First-principles data

We ran r2SCAN ΔSCF on r2SCAN+rVV10 geometries on a Hf atom (in Cl3Hf; bonded to 3 Cl, and to O of the surface) of the adsorbed product of the step O-H* + HfCl4 → O-HfCl3* + HCl on α-cristobalite SiO2(101) slab terminated by 2.4 Me3SiO and 2.4 OH groups per nm² of surface (surface concentration Γ = 0.61 nm⁻²) (remark: its lab check passed, but had no case like this; one of several forms of this termination; its calibration, in a metal, may not carry over; the product may have lower forms; less sure for a transition metal in a compound) and found that its Hf 4f7/2 XPS binding energy referred to the vacuum level of the surface before adsorption and calibrated to a single measured peak is 22.76 eV.
When a surface Hf atom (bonded to 6 O, and to N of the adsorbate; 1.8 Å below the adsorbate-free surface's top heavy atom) beside intact adsorbed HNMe2 on hydroxylated (-111) surface of monoclinic HfO2 with 2.3 terminal and 2.3 bridging OH groups per nm² (surface concentration Γ = 0.76 nm⁻²) is calculated with HSE06 ΔSCF on r2SCAN+rVV10 geometries (remark: its lab check passed, but had no case like this; its calibration, in a metal, may not carry over; less sure for a transition metal in a compound), the Hf 4f7/2 XPS binding energy referred to the vacuum level of the surface before adsorption and calibrated to a single measured peak is 21.45 eV.
We ran r2SCAN ΔSCF on r2SCAN+rVV10 geometries on a Hf atom (bonded to 4 N) of gaseous tetrakis(diethylamido)hafnium (Hf(NEt2)4) (molecule in isolation) (remark: its lab check passed, but lacked some of these elements; its calibration, in a metal, may not carry over; less sure for a transition metal in a compound) and found that its Hf 4f7/2 ionization potential (IP, relative to vacuum, aligned to one experimental line) is 20.05 eV.
When a Hf atom (bonded to 4 I, and to 3 Ru of the surface) of intact adsorbed HfI4 on bare Ru(0001) surface (surface concentration Γ = 0.99 nm⁻²) is calculated with RPBE ΔSCF on r2SCAN+rVV10 geometries (remark: its lab check passed, but had no case like this; partly dissociated, with a bond stretched by over 18%; its calibration, in a metal, may not carry over; less sure for a transition metal in a compound), the binding energy E_b of the hafnium 4f7/2 level with respect to the Fermi energy after calibration to one experimental line is 15.03 eV.
We ran r2SCAN ΔSCF on r2SCAN+rVV10 geometries on a Hf atom (bonded to 4 Cl, and to 4 Cu of the surface) of intact adsorbed HfCl4 on bare Cu(111) surface (surface concentration Γ = 1.14 nm⁻²) (remark: its lab check passed, but had no case like this; its calibration, in a metal, may not carry over; less sure for a transition metal in a compound) and found that its binding energy E_b of the hafnium 4f7/2 level with respect to the Fermi energy after calibration to one experimental line is 15.99 eV.
We ran r2SCAN ΔSCF on r2SCAN+rVV10 geometries on a Hf atom (in HfI3; bonded to 3 I, and to 3 O of the surface) of the adsorbed product of the step O-H* + HfI4 → O-HfI3* + HI on hydroxylated alpha-phase Al2O3 (0001) with 15.3 × 10¹⁴ bridging OH groups per cm² (surface concentration Γ = 0.73 nm⁻²) (remark: its lab check passed, but had no case like this; its calibration, in a metal, may not carry over; the product may have lower forms; less sure for a transition metal in a compound) and found that its Hf 4f7/2 XPS binding energy referred to the vacuum level of the surface before adsorption and calibrated to a single measured peak is 20.85 eV.
We ran PBEsol ΔSCF on r2SCAN+rVV10 geometries on a Hf atom (in C2H10HfN3; bonded to 3 N, and to 3 N of the surface) of the adsorbed product of the step N-Hf(NH2)(NMe2)2* + NH3 → N-Hf(NH2)2(NMe2)* + HNMe2 (earlier: Hf(NMe2)4 binds at N-H and loses NMe2 as HNMe2, then NH3 replaces the grafted group's NMe2 with NH2, releasing HNMe2) on β-Si3N4(0001) surface with 6.0 NH2 and 6.0 NH groups per nm² (surface concentration Γ = 0.67 nm⁻²) (remark: its lab check passed, but had no case like this; its calibration, in a metal, may not carry over; the product may have lower forms; less sure for a transition metal in a compound) and found that its Hf 4f7/2 XPS binding energy referred to the vacuum level of the surface before adsorption and calibrated to a single measured peak is 18.88 eV.